DFT results

Cu (111), bare, reaction C4H10O3P* + H2O → BuPO3H2 + OH* at a full inhibitor layer of butylphosphonic acid (bound by BuPO3H2 → PC4H10O3* + ½ H2; 5.4 per nm²), 1.48 nm² slab cell, gas phase at 10 Pa by transition-state theory on r2SCAN+rVV10 (remark: this method missed its lab check on layers' densities and losses; other bonds change too) => log10 of the reverse rate constant in s⁻¹ (250 °C) 8.6, Arrhenius activation energy of desorption of the gaseous product (250 °C) 1.57 eV, log10 of the prefactor of desorption of the gaseous product in s⁻¹ (250 °C) 20.9, log10 of the rate constant of desorption of the gaseous product in s⁻¹ (250 °C) 5.8, log10 of the reaction probability per collision (250 °C) -11.9